DFT results

Al0.75Sc0.25N:Ca,O (layered hexagonal, planarity enforced, Ca = 2.08% of cations, O = 2.08% of anions), stress-free, one quasi-random Al35Sc12CaN47O cell
functional: r2SCAN+rVV10
remark: not checked against measurements
ΔE relative to wurtzite: 120.8 meV per formula unit

layered hexagonal (held flat) GaN with Sr on 12.5% of the cation sites and Ge on 12.5% of the cation sites, stress-free, one quasi-random Ga36Sr6Ge6N48 cell
functional: r2SCAN
remark: not checked against measurements
ΔE relative to wurtzite: 432.5 meV per formula unit

(Ca, Si) co-doped layered hexagonal Al0.67Sc0.33N with 8.33% Ca and 8.33% Si on the cation sites, layers held flat, stress-free, one quasi-random Al24Sc16Si4Ca4N48 cell
functional: HSE06 on r2SCAN+rVV10 geometries
remark: not checked against measurements
ΔE relative to wurtzite: 109.8 meV per formula unit

rock salt Al0.67Sc0.33N with Zn on 8.33% of the cation sites and Hf on 8.33% of the cation sites, stress-free, one quasi-random Al24Sc16Hf4Zn4N48 cell
functional: PBEsol
remark: the same calculation in r2SCAN+rVV10 missed its lab check
ΔE relative to wurtzite: -7.7 meV per formula unit